First-principles data

crystal	system	method	remark	desorption energy of the volatile etch product [eV]
fluorinated m-HfO₂(1̄11) with 18.3 F/nm²	reaction Hf(NH2)4* → Hf vacancy + Hf(NH2)4(g) at a top Hf atom (originally bonded to already come out onto the surface, 6.3 Å from its site, and has 6 F), reconstructed surface, 1.31 nm² cell	r²SCAN+rVV10	not checked against measurements; the surface has many rebuilt forms, and lower ones may exist; the surface is metastable, as it has a lower form	4.51
amorphous AlF3	reaction AlI3* → Al vacancy + AlI3(g) at a top Al atom (originally bonded to 5 F), 1.39 nm² cell	ωB97M-V//r²SCAN+rVV10	not checked against measurements; a state may be metastable; one site of one small amorphous model	2.56